Calculated properties

compound & space group & system & theory & result & experimental value \\
\hline
LuScCr$_4$Si$_4$ & P2$_1$/m & - & r2SCAN meta-GGA & ρ 5.88 g cm⁻³; energy relative to competing phases 96 meV atom⁻¹; cohesive energy per atom 4.50 eV per atom; density of states at the Fermi level 0.36 per eV per atom & - \\
Cr$_5$In$_3$Si$_2$ & P-1 & - & r2SCAN meta-GGA & ρ 6.49 g cm⁻³; cohesive energy per atom 3.42 eV per atom; density of states at the Fermi level 0.424 per eV per atom & - \\
Pt$_3$HgCd$_2$ & Cmcm & treated as non-magnetic & r2SCAN meta-GGA & ρ 15.98 g cm⁻³; cohesive energy per atom 3.52 eV per atom; density of states at the Fermi level 0.343 per eV per atom & - \\
Ta$_3$Cr & Pm-3n & - & r2SCAN meta-GGA & ρ 14.49 g cm⁻³; energy relative to competing phases 87 meV atom⁻¹; cohesive energy per atom 6.76 eV per atom; density of states at the Fermi level 0.93 per eV per atom & - \\
Co$_3$Ga & Fm-3m & - & r2SCAN meta-GGA & ρ 8.96 g cm⁻³; energy relative to competing phases 11 meV atom⁻¹; cohesive energy per atom 4.34 eV per atom; density of states at the Fermi level 0.76 per eV per atom & - \\
NbVO$_4$F$_2$ & P3$_2$21 & - & r2SCAN+rVV10 & ρ 4.07 g cm⁻³; energy relative to competing phases 13 meV atom⁻¹; cohesive energy per atom 6.00 eV per atom & - \\
CdSn$_2$As$_2$ & C2 & - & r2SCAN+rVV10 & ρ 5.66 g cm⁻³; energy relative to competing phases 15 meV atom⁻¹; cohesive energy per atom 3.01 eV per atom; density of states at the Fermi level 0.00 per eV per atom & - \\
Au2SnO4 & Amm2 & - & r2SCAN+rVV10 & ρ 9.63 g cm⁻³; energy relative to competing phases 59 meV atom⁻¹; cohesive energy per atom 4.07 eV per atom & - \\
wurtzite SiC & - & - & r2SCAN meta-GGA & ρ 3.22 g cm⁻³; cohesive energy per atom 6.44 eV per atom & density 3.2 g/cm³ (2H wurtzite, single crystal, X-ray density, X-ray diffraction); SiC (phase not stated): cohesive energy 283 kcal/mol (heat of vaporization) \\
SrTiInSi$_2$ & Pnma & - & r2SCAN meta-GGA & ρ 4.47 g cm⁻³; energy relative to competing phases 287 meV atom⁻¹; cohesive energy per atom 3.99 eV per atom; density of states at the Fermi level 0.40 per eV per atom & - \\
Mn$_2$IrO$_6$ & P2$_1$/c & - & r2SCAN+U & ρ 7.53 g cm⁻³; energy relative to competing phases 8 meV atom⁻¹ & - \\
CuAuO(SeO$_3$) & P2$_1$/c & - & r2SCAN+rVV10 & ρ 7.05 g cm⁻³; energy relative to competing phases 44 meV atom⁻¹; cohesive energy per atom 3.74 eV per atom & - \\
PrGaAl & P-6m2 & - & r2SCAN meta-GGA & ρ 5.57 g cm⁻³; energy relative to competing phases -8 meV atom⁻¹; density of states at the Fermi level 0.44 per eV per atom & - \\
Ti$_3$OsIr & I4mm & - & r2SCAN meta-GGA & ρ 11.66 g cm⁻³; energy relative to competing phases 20 meV atom⁻¹; cohesive energy per atom 6.63 eV per atom; density of states at the Fermi level 0.33 per eV per atom & - \\
SrRu2O6 & P-31m & - & r2SCAN meta-GGA & ρ 5.17 g cm⁻³; energy relative to competing phases -46 meV atom⁻¹; cohesive energy per atom 5.16 eV per atom & - \\
Cu2VO5 & Pnma & - & r2SCAN meta-GGA & ρ 4.53 g cm⁻³; cohesive energy per atom 4.77 eV per atom & - \\